Simulation summary

[WC] PbHgS2 (space group P3m1): G_VRH = 13.37 GPa, isotropic Young's modulus in the Voigt–Reuss–Hill (VRH) scheme = 37.09 GPa, single-crystal elastic constant C11 = 77.93 GPa, single-crystal elastic constant C12 = 38.14 GPa, single-crystal elastic constant C13 = 42.59 GPa
[PET-OMat-S (machine-learned potential)] HgMgSeTe (space group Pmn21): G_VRH = 13.91 GPa, isotropic Young's modulus in the Voigt–Reuss–Hill (VRH) scheme = 37.13 GPa, Poisson's ratio (Hill) = 0.335, aggregate compressional wave velocity V_P = 3.150 km/s, transverse acoustic velocity v_T in polycrystalline form = 1.570 km/s, Debye temperature from elastic constants = 165.6 K
[PET-OMat-S (machine-learned potential)] Sc4Pt2PdLi (space group R-3m): G_VRH = 34.61 GPa, isotropic Young's modulus in the Voigt–Reuss–Hill (VRH) scheme = 93.26 GPa, single-crystal elastic constant C11 = 162.6 GPa, single-crystal elastic constant C12 = 76.30 GPa, single-crystal elastic constant C13 = 67.94 GPa, single-crystal elastic constant C33 = 165.2 GPa
[DFT-r2SCAN] Cd2PbO4 (space group Pbam): G_VRH = 42.99 GPa, isotropic Young's modulus in the Voigt–Reuss–Hill (VRH) scheme = 116.8 GPa, Poisson's ratio (Hill) = 0.358, aggregate compressional wave velocity V_P = 4.728 km/s, transverse acoustic velocity v_T in polycrystalline form = 2.224 km/s
[MACE-MPA-0+D3(BJ) (machine-learned potential)] As4SO7 (space group P-1): G_VRH = 8.16 GPa, isotropic Young's modulus in the Voigt–Reuss–Hill (VRH) scheme = 20.71 GPa, Poisson's ratio (Hill) = 0.268
[PET-OMAD-S (machine-learned potential)] In2MoO6 (space group I-42m): G_VRH = 45.49 GPa, isotropic Young's modulus in the Voigt–Reuss–Hill (VRH) scheme = 123.2 GPa, single-crystal elastic constant C11 = 174.8 GPa, single-crystal elastic constant C12 = 134.7 GPa, single-crystal elastic constant C13 = 105.0 GPa, single-crystal elastic constant C33 = 232.9 GPa
[MACE-MPA-0 (machine-learned potential)] Sr2WO4 (space group I4/mmm): G_VRH = 53.20 GPa, isotropic Young's modulus in the Voigt–Reuss–Hill (VRH) scheme = 139.1 GPa, single-crystal elastic constant C11 = 229.7 GPa, single-crystal elastic constant C12 = 76.37 GPa, single-crystal elastic constant C13 = 76.89 GPa, single-crystal elastic constant C33 = 171.4 GPa
[DFT-r2SCAN] Ca6SiGeO2 (space group P4/mmm): G_VRH = 55.59 GPa, isotropic Young's modulus in the Voigt–Reuss–Hill (VRH) scheme = 130.0 GPa, single-crystal elastic constant C11 = 142.3 GPa, single-crystal elastic constant C12 = 26.93 GPa, single-crystal elastic constant C13 = 26.98 GPa
[GFN1-xTB (tight binding)] ZrRu7 (space group Fm-3m): G_VRH = 94.50 GPa, isotropic Young's modulus in the Voigt–Reuss–Hill (VRH) scheme = 237.8 GPa, single-crystal elastic constant C11 = 238.3 GPa, single-crystal elastic constant C12 = 127.0 GPa, single-crystal elastic constant C44 = 134.7 GPa, Poisson's ratio (Hill) = 0.258
[PET-OMat-S (machine-learned potential)] ZrWCr4 (space group Pmma): G_VRH = 58.17 GPa, isotropic Young's modulus in the Voigt–Reuss–Hill (VRH) scheme = 160.1 GPa, Poisson's ratio (Hill) = 0.376, aggregate compressional wave velocity V_P = 5.545 km/s, transverse acoustic velocity v_T in polycrystalline form = 2.472 km/s, Debye temperature from elastic constants = 344.2 K
[PET-OMAD-S (machine-learned potential)] wurtz-stannite Ag2CdSiS4: G_VRH = 16.95 GPa, isotropic Young's modulus in the Voigt–Reuss–Hill (VRH) scheme = 46.66 GPa, Poisson's ratio (Hill) = 0.376, aggregate compressional wave velocity V_P = 4.273 km/s, transverse acoustic velocity v_T in polycrystalline form = 1.905 km/s, Debye temperature from elastic constants = 230.0 K
[DFT-PBEsol] Zn2Hg3Te5 (space group I-4m2), on the lattice of Cd2Hg3Te5: G_VRH = 16.66 GPa, isotropic Young's modulus in the Voigt–Reuss–Hill (VRH) scheme = 42.04 GPa, single-crystal elastic constant C11 = 54.99 GPa, single-crystal elastic constant C12 = 11.35 GPa, single-crystal elastic constant C13 = 22.31 GPa, single-crystal elastic constant C33 = 43.08 GPa